When CuInSi4As4 (space group P2/c) is calculated with HSE06 hybrid DFT, the net moment is 0.0 μB per atom.
When Na2LiAuTe2 (space group Ibam) is calculated with r2SCAN+rVV10, the net moment is 0.0 μB per atom.
When K2 O3 Sn2 (space group R32, #155) is calculated with r2SCAN meta-GGA, the net moment is 0.0 μB per atom.
When B1 Be1 Nb1 (space group Immm, #71) is calculated with r2SCAN meta-GGA, the net moment is 0.0 μB per atom.